Simulation summary

## BaVO3 in Pm-3m
r²SCAN results
shear modulus: 109 GPa
Young's modulus: 274 GPa

## CdSiAsP in I212121
the study of doping limits (r2SCAN, against HSE06's band edges) results
n-type Fermi-level pinning position below the conduction band edge: 0.11 eV
p-type doping limit above the VBM: -0.14 eV

## Sc2AsSe in P6_3/mmc
GGA-PBEsol results
crystal density: 5.08 g/cc
energy relative to competing phases: -12 meV/atom
N(E_F): 0.52 per eV per atom

## molybdenum cobalt carbide (Mo4Co2C) in Fd-3m
r²SCAN results
bulk modulus B: 285 GPa

## perovskite-type Rh3SmB
r²SCAN results
remark: 4f moments left out; the magnetic order is undecided
largest site-resolved magnetic moment: 0.21 μB
saturation magnetization: 0.09 T
magnitude of the spin polarization at the Fermi level: 8 %
E(lowest non-FM order) − E(FM): 3 meV per magnetic atom

## magnesium cadmium zinc arsenide (Mg7CdZn16As16) in C2/m
B3LYP results
ΔH_f: -0.39 eV atom⁻¹

## Zr7Se in Fm-3m
r²SCAN results
net magnetization: 0.00 μB/atom

## Sc3AsTe3 in Pm-3m
r2SCAN+rVV10 results
shear modulus: 42 GPa
Young's modulus: 104 GPa

## In2SnO5 in Pnma
r²SCAN results
shear modulus: 64 GPa
Young's modulus: 173 GPa

## GaCrO3 in C2/c
HSE results
calculated direct gap E_g^dir: 4.76 eV

## antiperovskite Co3MgC in Pm-3m
r²SCAN results
net magnetization: 0.00 μB/atom

## rhenium germanide (ReGe2) in C2/m
r²SCAN results
shear modulus: 104 GPa
Young's modulus: 259 GPa

## molybdenum nitride (Mo3N2) in R-3m, dilute-limit La incorporation
r²SCAN results
dilute heat of solution of La: 1.67 eV
enthalpy of dissolution per La atom at saturation: 4.32 eV
La impurity relaxation volume Ω_rel: 14.2 Å^3

## Th3IrTe2 in C2/m
r2SCAN+rVV10 results
net magnetization: 0.00 μB/atom

## titanium indium oxide (Ti3InO) in Cmcm, (011) surface plane
r²SCAN results
E_vac − E_F: 3.80 eV

## Hf2Y2O5Se2 in I4/mmm
r2SCAN+rVV10 results
bulk modulus B: 129 GPa